DFT results

harmonic transition-state theory on rev-vdW-DF2 predicts that the surface step C2H5* + O* → CH3CH* + OH* on the (110) face of molybdenum (remark: this method missed its lab check on barriers) has a log10 of the forward rate constant in s⁻¹ (200 °C, per site at unit coverages) of 0.0, a log10 of the forward rate constant in s⁻¹ (300 °C, per site at unit coverages) of 2.3, a log10 of the forward rate constant in s⁻¹ (400 °C, per site at unit coverages) of 3.9 and a log10 of the backward rate constant in s⁻¹ (300 °C, per site at unit coverages) of 8.7.